According to r²SCAN+rVV10, 2H-AgAlO$_{2}$(10$\bar{1}$0) deposited on tetragonal BaHfN$_{2}$(001) has a work of separation of 0.63 J/m², a shortest distance across of 2.15 Å and an interface dipole of 1.22 eV.

At the hybrid DFT (HSE06) level, CoSi$_{2}$(001)/Si(001) interface with 1/2 ML of Co and B substituted for Si (1.69×10¹⁴/cm²) (remark: another sort of site lies lower; the contact is strongly strained; an idealized interface; the same calculation in r2SCAN failed its lab check) shows a segregation energy (from the interior of Si) of -0.38 eV, a segregation energy (from the interior of CoSi2) of -1.13 eV and a partition energy (inside CoSi2 less inside Si) of 0.75 eV.

At the r²SCAN+rVV10 with HSE06 band edges level, a trigonal Ge$_{2}$As$_{2}$Te$_{5}$(0001)/orthorhombic CsS(101) stack shows a valence offset (film less substrate) of -0.08 eV and a conduction offset (film less substrate) of -2.34 eV.

According to r²SCAN+rVV10, Bi(0001)/MoSe$_{2}$ monolayer has a unrelaxed work of separation of 0.291 J/m², a spacing of 3.333 Å, a work function of the contact of 4.035 eV and a change of vacuum level on adding the sheet of 0.058 eV.

According to DFT (r2SCAN), a film of ZrGa$_{2}$ on β-Ga$_{2}$O$_{3}$($\bar{2}$01) has an interface energy of -0.53 J/m².

At the r²SCAN+rVV10 with HSE06 band edges level, P4/nmm ZrSiS(001) on I-42d AgGaSe2(101) (remark: this method failed a lab check: a barrier's change between two metals on one substrate) shows an electron barrier of 0.53 eV and a hole barrier of 0.85 eV.

According to r²SCAN+rVV10, scheelite-type ZrGeO$_{4}$(001) deposited on rhombohedral AgInO$_{2}$(01$\bar{1}$2) has a work of separation of 1.17 J/m², a shortest distance across of 2.05 Å and an interface dipole of 1.44 eV.

At the r²SCAN+rVV10 level, C2221 BaNb2O6(010) on Pnma K2SO4(010) shows a work of separation of 0.85 J/m², a shortest distance across of 2.44 Å and an interface dipole of 0.58 eV.

According to r²SCAN+rVV10, orthorhombic MgSiN$_{2}$(100) deposited on orthorhombic PbZrO$_{3}$(100) has a work of separation of 0.99 J/m², a shortest distance across of 1.68 Å and an interface dipole of 0.29 eV.

At the r²SCAN+rVV10 level, hexagonal Ho(10$\bar{1}$0) deposited on orthorhombic antiperovskite Ba$_{3}$GeO(010) (remark: this method failed a lab check: work of separation) shows a work of separation of 1.24 J/m².

According to r²SCAN+rVV10, cubic LaS(100) deposited on δ-Ni$_{2}$Si(001) has a work of separation of 2.18 J/m², a shortest distance across of 2.20 Å and a contact potential of -2.74 eV.

According to HSE06+SOC, the In$_{0.75}$Ga$_{0.25}$As$_{0.5625}$Sb$_{0.4375}$/In$_{0.125}$Al$_{0.875}$Sb heterojunction (substrate: GaSb(001)) has an electron barrier from the first layer into the second of 1.111 eV, a hole barrier from the first layer into the second of 0.071 eV, a theoretical first layer's gap of 0.170 eV and a theoretical second layer's gap of 1.352 eV.

At the DFT (r2SCAN) level, the V$_{3}$W–amorphous HfO$_{2}$ interface (remark: a learned potential made the glass) shows a work function of the parted electrode of 3.898 eV and a unrelaxed work of separation of 3.482 J/m².

According to r²SCAN+rVV10 with HSE06 band edges, a L12 VIr$_{3}$(110) contact on orthorhombic MgSiN$_{2}$(010) (remark: this method failed a lab check: a barrier's change between two metals on one substrate) has an electron barrier of 2.81 eV and a hole barrier of 2.78 eV.

According to r²SCAN+rVV10, cubic TbHg(100) deposited on Pu2C3-type Y$_{2}$C$_{3}$(100) has a work of separation of 2.72 J/m², a shortest distance across of 2.32 Å and a contact potential of -0.29 eV.

According to r²SCAN with HSE06 band edges, a film of SrSi on β-Ga$_{2}$O$_{3}$(001) (remark: this method failed its lab check) has an electron barrier of -0.12 eV and a hole barrier of 4.30 eV.